Calculated properties

DFT (PBE) run on B2 CoAl, neutral Co on the Al site, 32-site supercell finished: DOS near EF (about ±0.4 eV) = 0.599 states/eV per atom, DOS spin polarization near EF = -9.89 %, cell spin magnetic moment = 3.318 μB, maximum local spin moment = 1.577 μB
DFT (PBEsol) run on Ti3AlN4 in P-43m, neutral Al vacancy, 32-atom cell finished: DOS near EF (about ±0.4 eV) = 0.493 states/eV per atom
AM05 run on MgSnSb2 in R3m, Cu substituting for Mg, 25% Cu finished: DOS near EF (about ±0.4 eV) = 0.278 states/eV per atom
DFT (r2SCAN) run on TiSe2, V substituting for Ti in a sheet, 1 in 12 finished: DOS near EF (about ±0.4 eV) = 0.246 states/eV per atom, DOS spin polarization near EF = 30.06 %, cell spin magnetic moment = 1.587 μB, maximum local spin moment = 1.518 μB
DFT (LDA) run on Ti4MoN5 in No. 12, neutral Ti-site vacancy (site 2 of 2), 30-site supercell finished: DOS near EF (about ±0.4 eV) = 0.354 states/eV per atom
DFT (r2SCAN) run on PdAu in No. 166, neutral Au-site vacancy, 32-site supercell (remark: doubtful) finished: DOS near EF (about ±0.4 eV) = 0.638 states/eV per atom
rev-vdW-DF2 run on Na3AgIn2 in Fd-3m, Mg substituting for Ag, 1 in 4 finished: DOS near EF (about ±0.4 eV) = 0.347 states/eV per atom
LAK run on TaSi2C3 in No. 156 finished: DOS near EF (about ±0.4 eV) = 0.177 states/eV per atom
optB86b-vdW run on W3Ti5Si6Ge2 in Pmm2, As substituting for Si (next to 2 Ge, 4 Si, 3 Ti and 3 W), 16.7% As finished: DOS near EF (about ±0.4 eV) = 0.535 states/eV per atom
DFT (PBEsol) run on Ti2CSn MAX phase, +1.6% biaxial strain in the (0001) plane, indexed on the ordered cell finished: DOS near EF (about ±0.4 eV) = 0.496 states/eV per atom
DFT (PBE) run on HfReS2Te2 in No. 44 finished: DOS near EF (about ±0.4 eV) = 0.469 states/eV per atom
DFT (LDA) run on InGaBi2 in No. 160 finished: DOS near EF (about ±0.4 eV) = 0.145 states/eV per atom